{"compound": "orthorhombic Ag2Cu6Ge", "space_group": "Imm2", "method": "hybrid DFT (HSE06)", "calculated electronic band gap [eV]": 0.00}
{"compound": "Ga6P3As2Sb", "space_group": "P-4m2", "system": "on the lattice of In6P3As2Sb", "method": "PBEsol+D3", "calculated electronic band gap [eV]": 0.00}
{"compound": "orthorhombic Al3In2P5", "space_group": "Imm2", "method": "DFT-PBEsol", "calculated electronic band gap [eV]": 1.46}
{"compound": "orthorhombic AlVZr2N2", "space_group": "Imm2", "method": "hybrid DFT (HSE06)", "calculated electronic band gap [eV]": 0.00}
{"compound": "Cu3Au-type Pt3Ge", "method": "vdW-DF-cx", "calculated electronic band gap [eV]": 0.00}
{"compound": "bcc calcium", "method": "DFT (LDA)", "calculated electronic band gap [eV]": 0.00, "expt.": "Ca (phase not stated): band gap 0 eV (metallic, no gap)"}
{"compound": "rhombohedral Be2Cd2S3Se", "space_group": "R3m", "system": "uniaxial strain ∥ [1-100]: -1.5%", "method": "DFT-PBEsol", "calculated electronic band gap [eV]": 1.51}
{"compound": "Pd5ZnSe", "space_group": "P4/mmm", "method": "r²SCAN+D3(BJ)-ATM", "calculated electronic band gap [eV]": 0.00}